Calculated properties

Calculations on Ni3CuZn4 [I4/mmm] with r2SCAN meta-GGA yield a computed band gap of 0.00 eV.
Calculations on hexagonal BaReH9 [P63/mmc, hexagonal] with r2SCAN meta-GGA yield a computed band gap of 4.32 eV.